First-principles data

Calculations on In<sub>3</sub>GaSe<sub>3</sub>S (space group #6) with PBE+D3(BJ) yield an enthalpy of formation of -0.52 eV atom⁻¹.